We ran GLLB-SC on BiBr3 (C2/m) and found that its electron effective mass m* is 0.73 m₀.
Experiment gives Bi2Se3 (R-3m) an electron mass of 0.16 m_e (density-of-states, from transport, extrapolated to band edge). We ran PBEsol+D3(BJ) on rhombohedral Bi₂Se₃ and found that its electron effective mass m* is 0.12 m₀.
When monoclinic SnGeSi₁₀ (Pm) is calculated with WC (remark: doubtful: the gap is so narrow that the bands may be inverted), the electron effective mass m* is 0.26 m₀.
We ran optB88-vdW on monoclinic Zn₂Cd₂S₃Se (Cm) and found that its electron effective mass m* is 0.11 m₀.
When a 2D form of tetragonal PbZnO₂ (P4mm) (1-layer-thick film) is calculated with r2SCAN+rVV10, the electron effective mass m* is 0.45 m₀.
When monoclinic MgTiO₃ (C2/m) is calculated with PBE (remark: doubtful), the electron effective mass m* is 1.61 m₀.
When orthorhombic Rb₂Sn₂Cl₅Br (Cmmm) is calculated with PBEsol, the electron effective mass m* is 0.19 m₀.
We ran LDA on trigonal ZrAsBr (P3m1) and found that its electron effective mass m* is 0.76 m₀.
We ran r2SCAN on BaCaHfZrO6 (I-4) and found that its electron effective mass m* is 0.91 m₀.
We ran LDA on rhombohedral Al₂AsSb (R3m) and found that its electron effective mass m* is 0.10 m₀.
When a 2D form of triclinic Sn₃Se₂S₄ (P1̄) (2-layer) is calculated with LDA (remark: doubtful), the electron effective mass m* is 0.35 m₀.
We ran LDA on monoclinic NaSc₂AgO₄ (C2/m) and found that its electron effective mass m* is 0.49 m₀.